Calculated properties

At the r2SCAN + harmonic transition-state theory level, interstitial H diffusion in WC (space group P6̄m2) (no tunneling, in the fastest direction, along [001]) (remark: not checked against measurements) shows a base-10 logarithm of the diffusivity D (m²/s) at 100 °C of -13.9, a base-10 logarithm of the diffusivity D (m²/s) at 400 °C of -10.1, a base-10 logarithm of the diffusivity D (m²/s) at 800 °C of -8.3, an Arrhenius activation energy E_a of diffusion at 400 °C of 0.65 eV and a log10 D_0 (D_0 in m²/s, T = 400 °C) of -5.3.
According to binary-encounter-Bethe (BEB) theory on Hartree-Fock orbitals with an ωB97M-V threshold, gaseous ScCl3(NCMe) (name: (acetonitrile)trichloroscandium) (remark: not checked against measurements; Hartree-Fock's electronic state may differ from DFT's) has a maximum of the total ionization cross section σ_ion(E) for electron collisions of 18.3 Å² and an electron energy at which the ionization cross section peaks of 72 eV.
According to HSE06 ΔSCF on r2SCAN geometries, a Zn atom (neighbours O at 1.88 and 1.98 Å; H at 1.69 Å; nearest metal In at 2.66 Å; 1.69 Å from the defect) at an O vacancy holding one H (charge -1; as H on metal; the missing O was bonded to 2 In and 1 Zn; nearest metals Zn at 1.8 Å, In at 2.3 Å, In at 2.3 Å, Ga at 3.2 Å and Ga at 3.7 Å) in InGaZnO₄ (amorphous, low density, 4.75 g/cm³) (remark: not checked against measurements; a learned potential made the glass; metals trap two of the electrons, and in HSE06 such forms are almost never as stable as charge +1; without the cell's charged background, about 0.2 eV higher per unit of positive charge) has a Zn 2p BE shift vs. mean Zn BE of the defect-free film of 0.30 eV.
According to ωB97M-V//ωB97X-D3(BJ), gaseous RhH(PF3)2 (name: hydridobis(trifluorophosphine)rhodium) has a ΔE for cation relaxation from the neutral equilibrium structure of -0.95 eV and a ΔE_relax (anion, neutral geometry → anion geometry) of -0.52 eV.
At the harmonic transition-state theory on r2SCAN+rVV10//rev-vdW-DF2 level, the Mo(321)-mediated dissociation MoO((CH₃)₃CN)_ad → Mo((CH₃)₃CN)_ad + O_ad (remark: the same calculation in rev-vdW-DF2 missed its lab check on barriers) shows a log10 k_fwd (s⁻¹) at 200 °C of 2.8, a log10 k_fwd (s⁻¹) at 300 °C of 4.6, a log10 k_fwd (s⁻¹) at 400 °C of 5.9 and a common logarithm of the rate constant of the back reaction in s⁻¹ per site, at 300 °C and unit coverages of 5.5.
At the RPBE + harmonic transition-state theory on rescaled r2SCAN geometries and vibrations level, F migration by the interstitial mechanism in Mo3Al (space group Pm-3n) (under 1 bar each of HF and H2, as if the solution stayed dilute and no compound formed) (remark: not checked against measurements) shows a common logarithm of the permeability coefficient in atoms per metre per second at 100 °C of -43.6, a common logarithm of the permeability coefficient in atoms per metre per second at 400 °C of -16.3 and a common logarithm of the permeability coefficient in atoms per metre per second at 800 °C of -3.6.
According to r2SCAN ΔSCF on r2SCAN+rVV10 geometries, a surface O atom (bonded to 2 Hf, and to C of the adsorbate; 0.8 Å below the adsorbate-free surface's top heavy atom) beside intact adsorbed CF3COOH on (1̄11)-oriented monoclinic HfO₂ after surface hydroxylation (2.3 × 10¹⁴ terminal and 2.3 × 10¹⁴ bridging OH groups/cm²) (coverage 0.76 per nm²) (remark: its lab check passed, but had no case like this; at best metastable, as a reacted form is lower; a bond of the surface opens) has an O 1s core-level binding energy (CLBE, from the surface's pre-adsorption vacuum level, aligned to one measured peak) of 536.79 eV, an oxygen 1s core-electron binding energy shift (ΔCEBE) from the same level in the substrate of 1.59 eV, an O 1s BE shift from the substrate line (initial-state part only) of 0.97 eV and a relaxation contribution to the O 1s chemical shift with respect to the substrate peak of 0.62 eV.
At the DFT-r2SCAN level, CaF₂ (space group Fm3̄m) (fluorite-type structure, in tension along [110], other stresses relaxed) shows an E (small strain) of 103 GPa.
According to optB88-vdW//rev-vdW-DF2, C–H bond cleavage in EtCpH* to give (EtCp)* and H* over Ir(111) (EtCpH: 1-ethylcyclopentadiene) (remark: the same calculation in rev-vdW-DF2 missed its lab check) has an activation barrier relative to the adsorbed reactant of 0.76 eV and a transition-state level on the energy profile, with the gas-phase reactant as zero of -1.70 eV.
According to DFT (LDA), GaN, layered hexagonal, buckling suppressed by constraint, Lu dopant on 8.33% of cation sites (clamped to the wurtzite phase's (0001) plane at +3% biaxial strain, one quasi-random Ga44Lu4N48 cell) (remark: not checked against measurements) has an a-axis length of 3.291 Å and a c of 4.734 Å.
According to r2SCAN + Boltzmann transport with a constant relaxation time, NaCl-type LuBi (r2SCAN structure) (remark: this method missed its lab check on Hall coefficients for a constant mean free path; without dispersion, so weakly bound layers or chains may lie too far apart; the mean Hall coefficient's sign depends on the scattering that is assumed) has a low-field Hall coefficient R_0 at T = 295 K of 21.6 ×10⁻¹⁰ m³/C.
At the transition-state theory on HSE06-D3(BJ)//r2SCAN+rVV10 with a ωB97M-V cluster correction level, the etch step (*O)3SiF + HF(g) + H2O(g) → (*O)2SiF2 + *OH + H2O(g) (HF breaking the Si-O back bond, with H2O as the proton's relay) on fluorine-covered α-cristobalite SiO₂(101) at 4.9 F atoms/nm² (1.63 nm² cell) (remark: r2SCAN+rVV10 missed its lab check on barriers; a lower path may exist) shows a log10 of the rate constant in s⁻¹ for reaction from the adsorbed state at 25 °C of -5.2, a log10 of the rate constant in s⁻¹ for reaction from the adsorbed state at 250 °C of 1.7 and a log10 of the rate constant in s⁻¹ for reaction from the adsorbed state at 600 °C of 5.3.